DFT results

hafnium oxide (HfO₂) (Pca2₁, orthorhombic), Si-Si pair (Si_Hf–Si_Hf), charge -1, spin 1/2, about C1 symmetry, nucleus: Hf with 7 O at 2.05 to 2.68 Å, 3.24 Å from the atom with the most spin
functional: DD-PBE0 on HSE06 geometries
remark: this charge is never the stable one; the electron may be partly the host's own
site spin magnetisation (Voronoi-cell integration): 0.006 electrons